Simulation summary

| crystal | symmetry | case | functional | remark | result |
|---|---|---|---|---|---|
| Li2NiTiS4 | P2/m | -2% uniaxial strain along [001] | PBEsol | - | longest distance from Li to its first shell of neighbours 2.976 Å; mean transverse strain 0.658 % |
| Li4H4SeSO10 | P1 | +0.5% uniaxial strain along [100] | PBEsol | - | longest distance from Li to its first shell of neighbours 1.990 Å; mean transverse strain -0.127 % |
| Li6Hf2O7 | C2/c | (001)-plane biaxial strain: +1.5% | PBE | - | longest distance from Li to its first shell of neighbours 2.358 Å; strain normal to the (001) plane -0.763 % |
| LiHfZr2 | Pmm2 | ε_[001] = +1.5%, uniaxial | PBEsol | - | longest distance from Li to its first shell of neighbours 3.250 Å; mean transverse strain -0.468 % |
| NaLiC2 | C2/c | +0.75% biaxial strain in the (001) plane | PBE | - | longest distance from Li to its first shell of neighbours 2.399 Å; strain normal to the (001) plane -0.674 % |
| Li7Mn4CoO12 | C2 | (001)-plane biaxial strain: +1% | PBEsol | not the ground state | longest distance from Li to its first shell of neighbours 2.220 Å; strain normal to the (001) plane -0.481 % |
| LiInSeTe | I2_12_12_1 | (001)-plane biaxial strain: +1.5% | PBE | - | longest distance from Li to its first shell of neighbours 2.790 Å; strain normal to the (001) plane -1.753 % |
| LiNbO3 | Pna21 | -1.2% biaxial strain in the (001) plane | PBEsol | - | longest distance from Li to its first shell of neighbours 2.369 Å; strain normal to the (001) plane 0.685 % |
| monoclinic LiVO3 | - | ε_[001] = +3%, uniaxial | PBEsol | - | longest distance from Li to its first shell of neighbours 2.323 Å; mean transverse strain -1.052 % |
| KLiH2Te2 | Pm | ε_[001] = +1.6%, uniaxial | PBE | - | longest distance from Li to its first shell of neighbours 2.454 Å; mean transverse strain -0.343 % |
| Li5SbO5 | C2/m | ε_[001] = -3%, uniaxial | PBEsol | - | longest distance from Li to its first shell of neighbours 2.217 Å; mean transverse strain 0.463 % |
| LiCo3O6 | C2/m | (001)-plane biaxial strain: +1% | PBEsol | - | longest distance from Li to its first shell of neighbours 2.180 Å; strain normal to the (001) plane -0.732 % |